- a shorted capacitor of polar (Pca21) HfO2 (001) between Ti-ended TiC(111) electrodes, 8 cation planes thick, rock-salt TiC strained to fit the film, abrupt single-domain model, polarization counted from cubic fluorite: PBEsol on r2SCAN+rVV10 geometries (remark: not checked against measurements; the film became distorted at an interface) out-of-plane electric field in the film (negative if it opposes the polarization) -2.5 MV/cm
- loss of CH2CHCH2 from adsorbed Ni(CH2CHCH2)2, giving Ni(CH2CHCH2)* and CH2CHCH2*, on Si-terminated NiSi2(111) already carrying 5.2 CH3 per nm², supercell area of 1.15 nm²: harmonic transition-state theory on RPBE//rev-vdW-DF2 (remark: the barrier may be too high, as the path starts above the reactants' lowest state; the saddle has no imaginary mode on a rigid slab; may be too fast, as any rise to the separated fragments isn't counted; the reactant is unbound in this method, so this means little) log10 of the forward rate constant in s⁻¹ (200 °C) 9.5, log10 of the forward rate constant in s⁻¹ (300 °C) 10.2, log10 of the forward rate constant in s⁻¹ (400 °C) 10.7
- amorphous GaZnO_x (Ga/Zn = 5/1), Ga atom (bonded to 4 O at 1.85 to 1.92 Å), pristine, quenched model 8: LAK on r2SCAN geometries (remark: such values missed their lab check; a learned potential made the glass) quadrupole coupling C_Q of ⁷¹Ga 9.9 MHz
- ordered Hf0.5Zr0.5O2 (Pc, #7), (F_O + Sc_Hf) complex, polar orthorhombic phase, Hf and Zr in alternate (001) planes, charge -1, spin 1/2, on the O site with 2 Hf and 1 Zr at a mean 2.11 Å, about C1 symmetry, nucleus: Zr with 7 O at 2.02 to 2.30 Å, 3.52 Å from the atom with the most spin: DD-PBE0 on HSE06 geometries (remark: hardly checked against measurements for such a metal; much of the isotropic part may be the PAW potential's error; the isotropic part is numerically unsure by about 3 MHz; the orbital term is left out, and may be large; the isotropic part lacks core polarization) isotropic ⁹¹Zr hyperfine coupling a -7.73 MHz
- cobalt metal (Co) (P63/mmc, #194), ledge along [1-210] characteristic of vicinal planes tilted towards (10-10) from the (10-11) face, (20-21) vicinal slab, no reconstruction, step height 1 layer, terrace width 8.0 Å, short first interlayer spacing on the terrace, lowest-energy step-edge termination (PBEsol), minimum coordination number 8 at Co: RPBE on rescaled PBEsol geometries (remark: the same calculation in r2SCAN+rVV10 missed its lab check; depends on the convention for the terraces' area, here their perpendicular projection) step formation energy per period 65 meV, step formation energy per length 26.0 meV/Å
- the reaction SiH3Cl* → SiH3* + Cl* on Si-terminated C54-TiSi2(111) precovered with 15.4 F per nm², 1.36 nm² cell: RPBE//rev-vdW-DF2 (remark: the layer has a lower arrangement that the search missed; the barrier may be too high, as the path starts above the reactants' lowest state; the surface itself rearranges; counts from the reactant's rearranged layer; the top may be too high, as its layer is in a higher form than the reactant's; may include a further rebuilding of the surface; it binds differently on the clean surface) energy of the transition state less that on the clean surface, both relative to the gas 2.41 eV
- surface step Al(CH3O)I* → AlI* + CH3O* on Al-terminated ZrAl3(110) with the D0₂₃ structure: harmonic transition-state theory on RPBE//rev-vdW-DF2 log10 of the forward rate constant in s⁻¹ (200 °C) 4.1, log10 of the forward rate constant in s⁻¹ (300 °C) 5.6, log10 of the forward rate constant in s⁻¹ (400 °C) 6.5, log10 of the backward rate constant in s⁻¹ (300 °C, per site at unit coverages) 7.9
- OH-terminated β-Ga2O3(010) with 5.8 terminal and 5.8 bridging hydroxyls per nm², Ga atom (in C2H6GaO; bonded to O and C, and to 2 O of the surface) of the adsorbed product of the step O-GaEt2* + H2O → O-GaEt(OH)* + C2H6 (earlier: GaEt3 binds at O-H and loses Et as C2H6), surface coverage 0.73 nm⁻²: r2SCAN ΔSCF on r2SCAN+rVV10 geometries (remark: not checked against measurements; the product may have lower forms) core-level Ga 2p3/2 binding-energy shift (relative to Ga bonded to 3 C in gaseous GaEt3) 0.09 eV, initial-state part of the Ga 2p3/2 shift (relative to Ga bonded to 3 C in gaseous GaEt3) 0.62 eV, final-state (screening) part of the Ga 2p3/2 shift (relative to Ga bonded to 3 C in gaseous GaEt3) -0.53 eV
- Ru(dmbd)(CO)3 adsorbed on Al-terminated RuAl(100) precovered with 22.3 Ru per nm², 1.61 nm² cell, dmbd: 2,3-dimethylbutadiene: r2SCAN+rVV10//rev-vdW-DF2 (remark: the same calculation in rev-vdW-DF2 missed its lab check on clean surfaces; may include the slab's own magnetism; an adsorbed state may be short-lived; it may split as it lands; the search may have missed a lower arrangement of the layer; it binds differently on the clean surface) change in adsorption energy from the clean surface (positive if weaker) -4.26 eV
- clean AlN(11-20), neutral Sc atom on Al's site, 1.07 nm² cell: r2SCAN+rVV10 (remark: its k-points omit Γ, so the gap may be too wide) calculated gap of the thin slab with its surface states (with Sc in the top atomic layer) 3.71 eV, calculated gap of the thin slab with its surface states (with Sc in the second atomic layer) 3.96 eV
- the reaction AlClF* → AlF* + Cl* on Al-terminated NiAl(100): r2SCAN+rVV10//rev-vdW-DF2 (remark: this method puts whole depositions too far uphill) reaction energy (each species adsorbed separately) -0.41 eV
- amorphous InGaO_x (In/Ga = 1/2), O atom (bonded to 1 In and 2 Ga; 3.43 Å from the defect) at interstitial H (charge +1; as a hydroxyl; nearest metals Ga at 2.4 Å, Ga at 2.5 Å, In at 3.0 Å, Ga at 3.2 Å and Ga at 3.3 Å): r2SCAN (remark: not checked against measurements; a learned potential made the glass; includes a lasting rearrangement of the glass; without the cell's charged background, about 0.2 eV higher per unit of positive charge; with the core hole its sign may differ) initial-state O 1s binding-energy shift (relative to its element's mean in the defect-free film) -0.44 eV, initial-state O 1s binding-energy shift (relative to the same atom without the defect) -0.17 eV
- Ir(CH2CHCH2)(CO)3 adsorbed on the Ir(100) surface: detailed balance with unit sticking on rev-vdW-DF2 (remark: this method missed its lab check on binding energies) log10 of the desorption rate constant in s⁻¹ (200 °C) -34.2, log10 of the desorption rate constant in s⁻¹ (300 °C) -24.8, log10 of the desorption rate constant in s⁻¹ (400 °C) -18.2
- amorphous GaZnO_x (Ga/Zn = 1/2), O atom (bonded to 2 Ga and 2 Zn; to 1 Ga and 2 Zn without the defect; 2.94 Å from the defect) at interstitial H (charge -1; as a hydroxyl; nearest metals Ga at 2.4 Å, Ga at 2.5 Å, Zn at 2.8 Å, Ga at 2.8 Å and Zn at 3.3 Å): LAK on r2SCAN geometries (remark: such values missed their lab check; a learned potential made the glass; it may ionize in a larger cell; metals trap two of the electrons, and in HSE06 such forms are almost never as stable as charge +1; includes a lasting rearrangement of the glass; the sign means little, as η is near 1) quadrupole coupling C_Q of ¹⁷O -3.29 MHz
- OSG (SiCOH) with one methyl group per three Si atoms (modeled as Si30C10O55H30), reaction Si-CH3 + H2S → Si-SH + CH4 of one molecule with one Si-CH3 bond, representative scissile bond of 1.83 Å, attacked Si center bearing 3 O and 1 C, departing C bearing 3 H and 1 Si, angled 110°, 111° and 112° from that bond: r2SCAN+rVV10 (remark: the glass is a bond-switching model) zero-point correction to the energy of the molecule beside the bond before it reacts (relative to the free gas and the empty glass) 0.04 eV, zero-point correction to the transition-state energy (relative to the free gas and the empty glass) 0.02 eV, zero-point correction to the reaction energy (from the free gas and the empty glass, with the by-product removed to the gas) 0.07 eV
- S substituting for Si at the (211) twin boundary in C11b WSi2, most compressed Si substitutional site, solute coverage 1/0.85 nm⁻²: r2SCAN (remark: not checked against measurements) segregation energy from a substitutional site in bulk WSi2 (negative if bound) -0.96 eV
- clean Ru(0001), band of the Mo-O stretch of O bonded to Mo and Ru (one mode per cell) at the reacting site after the step MoO2Cl* → MoO2* + Cl* (earlier: MoO2Cl2 dissociates at its bond to Cl), 1.0 nm² surface cell: r2SCAN+rVV10 (remark: the product may have lower forms) mean length of the stretching bonds 1.807 Å, Cartesian force constant between the bond's two atoms (along the bond) 26.1 eV/Å²
- gaseous IrH, name: iridium monohydride: binary-encounter-Bethe (BEB) theory on G0W0 levels//ωB97X-D3(BJ) (remark: not checked against measurements) total electron-impact ionization cross section at 10 eV 0.516 Å², total electron-impact ionization cross section at 12 eV 1.53 Å², total electron-impact ionization cross section at 15 eV 3.09 Å², total electron-impact ionization cross section at 20 eV 5.07 Å², total electron-impact ionization cross section at 30 eV 7.23 Å², total electron-impact ionization cross section at 50 eV 8.55 Å²
- zircon-type hafnium orthosilicate, substitutional vanadium impurity at the Hf site, total magnetic moment 0 μB for q = +1 and 1 μB for q = 0: r2SCAN (remark: such values missed their lab check) relaxation energy (charge +1, from the geometry of charge 0) 0.72 eV, Huang Rhys factor (charge +1, from the geometry of charge 0) 15, effective phonon energy (charge +1, along the +1/0 configuration coordinate) 37 meV, relaxation energy (charge 0, from the geometry of charge +1) 0.78 eV, Huang Rhys factor (charge 0, from the geometry of charge +1) 15, effective phonon energy (charge 0, along the +1/0 configuration coordinate) 40 meV
- glassy Zn2SiO4, reaction Zn-O + H2 → Zn-H + H-O of one molecule with one Zn-O bond, for one 3.4 Å bond chosen for a low-energy transition state, attacked Zn bonded to 3 O, leaving O bonded to 1 Si and 1 Zn at 107° and 120° to that bond: rev-vdW-DF2 on r2SCAN+rVV10 geometries (remark: barely checked against measurements; a learned potential made the glass; other bonds change too; probably about 0.2 eV too low, to judge by coupled cluster on molecules; the search is unsure in glasses with a metal; reducing the cations instead may be far more favourable; the attacked bond doesn't fully break) activation barrier (from the molecule's lowest state beside the bond) 0.10 eV
- silicon carbodiimide nitride (Si2CN4) (Aea2, #41), Y_C center: r2SCAN with HSE06 band edges (remark: a charge may not be stable; less sure for a partly filled d or f shell; the host's gap may be too narrow; this method missed its lab check) transition level above valence band (+2/+1) 1.68 eV, transition level below conduction band (+2/+1) 4.09 eV, transition level above valence band (+1/0) 1.82 eV, transition level below conduction band (+1/0) 3.96 eV
- clean monoclinic HfO2(-111) surface, C atom (bonded to 2 C and 2 Co) of intact adsorbed dicobalt hexacarbonyl tert-butylacetylene, surface coverage 0.76 nm⁻²: r2SCAN on r2SCAN+rVV10 geometries (remark: at best metastable, as a reacted form is lower; less sure, as electrons probably drifted into a level that the hole pulls down) Bader charge of C (with the core hole, counting its charge) -1.18 e, adsorbate's gain of Bader electrons with the core hole (which overstates the charge transfer) 0.14
- a single Cr adatom at a B step (with a triangular microfacet) of Hf(0001): r2SCAN+rVV10 (remark: this method missed its lab check on metal adatoms; the slab's magnetism may be an artefact) adsorption energy at the step's foot, from the free atom (negative if bound) -3.445 eV
- amorphous InGaO_x (In/Ga = 1/5), Ga atom (bonded to 4 O; to 5 O without the defect; 2.22 Å from the defect) at an O vacancy (charge +2; the missing O was bonded to 3 Ga; nearest metals Ga at 2.2 Å, Ga at 2.6 Å, Ga at 2.9 Å, Ga at 3.1 Å and Ga at 3.1 Å): r2SCAN (remark: such values missed their lab check; a learned potential made the glass) quadrupole coupling C_Q of ⁷¹Ga -15.5 MHz, field-gradient asymmetry η 0.57